First-principles data

Compound & Symmetry & Case & Theory & Lattice constant a [Å] & Mean distance from the doped site to its 6 nearest neighbours [Å] & Change in volume per atom [%] \\
\hline
rock-salt BaO & Fm-3m & Ce substituting for Ba, 6.25% Ce & DFT-PBEsol & 5.443 & 2.389 & -2.474 \\